Computed values

Q: What does r2SCAN+rVV10 give for the reaction [C5H7O2]* + HfCl4 → Cl* + [C5H7O2]HfCl3 at a full inhibitor layer of acetylacetone (enol) (bound by Hacac + NH2* → C5H7O2* + NH3; 3.4 per nm²) on amorphous Si$_3$N$_4$ with 4.3×10¹⁴ cm⁻² NH$_2$ and 4.3×10¹⁴ cm⁻² NH (lateral cell area: 1.16 nm²) (remark: not checked against measurements; its edge-sharing tetrahedra may be unusually reactive; one patch of a glass that a learned potential made; the slab has a lower form)?
A: The E$_{TS}$ relative to the separated reactants is 1.73 eV, the surface reaction barrier starting from the adsorbed state is 3.20 eV, the reaction energy with the products still adsorbed, referenced to the separated reactants is -1.87 eV and the ΔE, separated reactants → separated products is -0.54 eV.